Calculated properties

1. Ba3F16Mg4Sr (Cm): r²SCAN shifted to the HSE06 gap n(589 nm) for E ⊥ bc 1.46, real part of the refractive index for E ∥ c at 589 nm 1.48, refractive index nb at 589 nm 1.48
2. BiCl8TlZn2 (R-3): r²SCAN+rVV10 shifted to the HSE06 gap RI at 589 nm (polarization ⊥ c) 2.02, real part of the refractive index for E ∥ c at 589 nm 2.04
3. C8H8CuN10O4 (P21/c): r²SCAN+rVV10 shifted to the HSE06 gap refractive index for 589 nm light polarised at an angle of 42° to the a-axis 1.64, refractive index nb at 589 nm 1.76, 589 nm refractive index for polarization 33° off the c-axis 1.95
4. CoNbO6Ta (P42nm): r²SCAN+U shifted to the HSE06 gap RI at 589 nm (polarization ⊥ c) 2.37, real part of the refractive index for E ∥ c at 589 nm 2.44